Simulation summary

Within HSE06, nitrogen substituting for oxygen (NO) in monoclinic AlCaSiO₄F [C2/c, No. 15] (on the 8f position with (x, y, z) = (0.1, 0.21, 0.61)) is found to have a trap level E_t − E_v (0/1-) of 2.84 eV and a trap depth E_c − E_t (0/1-) of 4.43 eV. Within HSE06, the aluminum–fluorine complex (AlGa–FO) in β-gallium sesquioxide [C2/m, No. 12] is found to have a complex binding energy for Al_Ga⁰ + F_O¹⁺ -> (Al_Ga–F_O)¹⁺ (energy cost of separating the pair) of 0.00 eV. Within r2SCAN with HSE06 band edges, an yttrium vacancy (VY) in orthorhombic yttrium monoaluminate is found to have a ZPL position for electron capture by a center of charge -2 of 5.28 eV, a Franck–Condon shift for electron capture at charge -2 of 1.23 eV, a mean energy of the phonons coupled to electron capture by a center of charge -2 of 66 meV, a lower bound on the electron–phonon coupling strength (Huang–Rhys S) for electron capture at defect charge -2 of 18.6, a classical barrier for nonradiative electron capture in the -2 charge state of 3.33 eV and a vertical emission energy for radiative electron capture by the -2 state of 4.05 eV. Within r2SCAN, the (0001) surface of Nb10Si7 [P-31m] (ending in Nb2Si over 3 Si) is found to have a work function Φ of 3.64 eV. Within HSE06, magnesium substituting for yttrium (MgY) in cubic Cu₃Y₃Sb₄ [I4̄3d, No. 220] is found to have a trap level E_t − E_v (0/1-) of 0.01 eV and a trap depth E_c − E_t (0/1-) of 0.61 eV. Within r2SCAN+rVV10, the (101) surface of Ga2TeSe2 [I41md] (ending in half a plane of Ga over Te, from the bulk band edges) is found to have an ionization energy of 5.73 eV. Within r2SCAN, the (100) rock-salt yttrium(III) nitride surface (YN-terminated, with YN beneath, from the bulk band edges) is found to have an electron affinity of 2.83 eV. Zr vacancy in Zr5Ti7O24 [Pc] (site 2a at 0.78 0.25 0.72, in the growth that favours it most) was studied in r2SCAN with HSE06 band edges, where its defect formation enthalpy with the Fermi energy at midgap equals 3.25 eV. The (001) surface plane of orthorhombic nickel digermanide (NiGe₂) [Cmce, No. 64] (Ge-terminated, with 2 Ni beneath) was studied in r2SCAN, where its work function Φ equals 4.75 eV. the (011) orthorhombic Zr₃SiC surface [Cmcm, No. 63] (terminated by 2 Zr, with Zr beneath) was studied in r2SCAN, where its tensile surface stress τ averaged over in-plane directions equals 2.4 N/m. A configurationally random alloy of NiₓZn₁₋ₓTiO₃ (x = 0.125) [R3̄, No. 148] was studied in r2SCAN+U, where its E_form equals -2.64 eV/atom. Within r2SCAN, a neutral copper vacancy (VCu) in tetragonal CuHfSi₂ [P4/nmm, No. 129] (at the Cu-rich extreme) is found to have a defect formation enthalpy ΔH_f of 1.37 eV.